DFT results

| Crystal | Space group | Method | Result |
|---|---|---|---|
| BaSr$_2$ZrO$_5$ | Immm, No. 71 | r2SCAN meta-GGA | hole mass (along b) 1.1 m_e; hole mass (along a) 13 m_e; hole mass (along c) 17 m_e |
| AgFeBrCl$_3$ | P1, No. 1 | r2SCAN+U+rVV10 | hole mass (at 3° from [1−10]) 2.9 m_e; hole mass (at 10° from [111]) 7.6 m_e; hole mass (at 9° from c) 14 m_e |
| YIrF$_7$ | P2$_1$/c, No. 14 | r2SCAN meta-GGA | hole mass (along b) 19 m_e |
| C18H33N3O5 | P1 | r2SCAN+rVV10 | hole mass (at 6° from a) 3.7 m_e; hole mass (at 8° from the normal to the ac plane) 34 m_e |
| MoSnHfO6 | P42nm, tetragonal | r2SCAN meta-GGA | hole mass (in the ab plane) 7.1 m_e |
| NiRuS$_4$ | P2$_1$/c, No. 14 | r2SCAN meta-GGA | hole mass (at 7° from the normal to the ab plane) 0.61 m_e; hole mass (along b) 0.67 m_e; hole mass (at 7° from a) 0.93 m_e |
| bismuth chromite (BiCrO$_3$) | P2$_1$/c, No. 14 | r2SCAN+U | hole mass (at 8° from the normal to the ab plane) 1.6 m_e; hole mass (at 8° from a) 2.2 m_e; hole mass (along b) 6.3 m_e |
| NaPtAlO$_4$ | Imma, No. 74 | r2SCAN meta-GGA | hole mass (along b) 2.8 m_e |
| PbNi(SO$_4$)$_2$ | C2/m, No. 12 | r2SCAN+U | hole mass (along b) 2.8 m_e; hole mass (at 3° from a) 3.6 m_e |
| YAsOSe$_2$ | P4/nmm, No. 129 | r2SCAN+rVV10 | hole mass (in the ab plane) 0.032 m_e; hole mass (along c) 30 m_e |
| RbLiAc2O4 | Cmcm | r2SCAN meta-GGA | hole mass (along a) 1.8 m_e; hole mass (along b) 4.0 m_e; hole mass (along c) 5.1 m_e |
| (NH4)3Ta2(NH)3Cl7 | Cmcm | r2SCAN+rVV10 | hole mass (along c) 1.6 m_e; hole mass (along a) 8.7 m_e |
| AlPS4 | I222 | r2SCAN+rVV10 | hole mass (along b) 1.5 m_e; hole mass (along a) 1.7 m_e; hole mass (along c) 4.0 m_e |
| SrMgBiI | R-3m, No. 166 | r2SCAN+rVV10 | hole mass (in the ab plane) 0.61 m_e |
| Nb$_2$SeSBr$_2$ | Imm2, No. 44 | r2SCAN meta-GGA | hole mass (along b) 4.2 m_e; hole mass (along a) 4.9 m_e; hole mass (along c) 9.3 m_e |
| β-LiUO2(AsO4) | P-1 | r2SCAN meta-GGA | hole mass (at 6° from a) 8.3 m_e; hole mass (at 6° from the normal to the ac plane) 12 m_e |